| crystal | case | functional | remark | intensity-weighted mean harmonic frequency [1/cm] |
|---|---|---|---|---|
| α-cristobalite SiO2(101) surface with 4.9 single silanol groups per nm² | band of the C-C stretch of CH bonded to two C and Hf (mixed with the bend of CH bonded to two C and Hf; C-C stretch of CH3 bonded to C; the highest in wavenumber of 3 such; 2 modes per cell) at the reacting site after the step O-H* + Hf(MeCp)2Me(OMe) → O-Hf(MeCp)2(OMe)* + CH4, cell area 1.6 nm² | rev-vdW-DF2 | such values missed their lab check in r2SCAN+rVV10; the product may have lower forms | 1489 |